DFT results

Crystal	System	Method	Remark	Effective activation energy of defect diffusion, charge state +2, 100 to 400 °C [eV]	log10 D0 (cm²/s), q = +2, 100–400 °C
V_O in low-density a-InGaZnO₄ (4.75 g/cm³)	independent structural model 6 with 168 atoms	DD-PBE0 + transition-state theory with r2SCAN prefactors	a learned potential made the glass; not checked against measurements	1.97	-0.4